Calculated properties

When Mg4Y3Cu2 (space group C2/m) is calculated with PET-OMAD-S (machine-learned potential), the isotropic shear modulus μ (Hill approximation) is 17.94 GPa, the polycrystalline Young's modulus (Hill) is 47.54 GPa, the ν_VRH is 0.325, the polycrystalline longitudinal sound velocity is 4.208 km s⁻¹, the transverse elastic wave velocity in the polycrystal is 2.143 km s⁻¹ and the Debye temperature derived from elastic moduli is 250.7 K.
When Cs2K2TeSe (space group Imma) is calculated with GGA-PBEsol, the isotropic shear modulus μ (Hill approximation) is 5.56 GPa, the polycrystalline Young's modulus (Hill) is 14.80 GPa, the highest phonon frequency at q = 0 for the cell used in the calculation is 151.0 cm^-1, the ΔE_mix vs. P4/nmm CsKSe and P4/nmm CsKTe is 8.313 meV atom⁻¹, the ν_VRH is 0.330 and the polycrystalline longitudinal sound velocity is 2.458 km s⁻¹.
We ran PET-OMAD-S (machine-learned potential) on Pd3CuAu4 (space group Cmmm) and found that its isotropic shear modulus μ (Hill approximation) is 41.48 GPa, its polycrystalline Young's modulus (Hill) is 115.2 GPa, its highest phonon frequency at q = 0 for the cell used in the calculation is 196.9 cm^-1, its ΔE_mix vs. Cmmm Pd3Cu5 and Cmmm Pd3Au5 is -1.118 meV atom⁻¹, its ν_VRH is 0.388 and its polycrystalline longitudinal sound velocity is 3.789 km s⁻¹.
We ran PET-OMAD-S (machine-learned potential) on Ag2ZnSi2 (space group C2/m) and found that its isotropic shear modulus μ (Hill approximation) is 24.57 GPa, its polycrystalline Young's modulus (Hill) is 67.77 GPa, its ν_VRH is 0.379, its polycrystalline longitudinal sound velocity is 4.425 km s⁻¹, its transverse elastic wave velocity in the polycrystal is 1.953 km s⁻¹ and its Debye temperature derived from elastic moduli is 253.4 K.
We ran PET-OMat-S (machine-learned potential) on MnFeGa (space group I4mm) and found that its isotropic shear modulus μ (Hill approximation) is 86.70 GPa, its polycrystalline Young's modulus (Hill) is 211.1 GPa, its C11 is 240.7 GPa, its C12 is 5.85 GPa, its C13 is 111.9 GPa and its C33 is 200.8 GPa.
We ran r²SCAN on Ti2CoIrAs2 (space group P-4m2) and found that its isotropic shear modulus μ (Hill approximation) is 82.50 GPa, its polycrystalline Young's modulus (Hill) is 214.7 GPa, its ΔE_mix vs. F-43m TiIrAs and F-43m TiCoAs is 25.44 meV atom⁻¹, its ν_VRH is 0.301, its polycrystalline longitudinal sound velocity is 5.775 km s⁻¹ and its transverse elastic wave velocity in the polycrystal is 3.080 km s⁻¹.
When FePt2Ni6 (space group C2/m) is calculated with SevenNet-0 (machine-learned potential), the isotropic shear modulus μ (Hill approximation) is 47.24 GPa, the polycrystalline Young's modulus (Hill) is 132.9 GPa, the ν_VRH is 0.407, the polycrystalline longitudinal sound velocity is 4.989 km s⁻¹, the transverse elastic wave velocity in the polycrystal is 1.974 km s⁻¹ and the Debye temperature derived from elastic moduli is 289.7 K.
When ScNb2B4 (space group Immm) is calculated with PET-OMAD-S (machine-learned potential), the isotropic shear modulus μ (Hill approximation) is 181.4 GPa, the polycrystalline Young's modulus (Hill) is 425.6 GPa, the ν_VRH is 0.173, the polycrystalline longitudinal sound velocity is 8.627 km s⁻¹, the transverse elastic wave velocity in the polycrystal is 5.424 km s⁻¹ and the Debye temperature derived from elastic moduli is 810.8 K.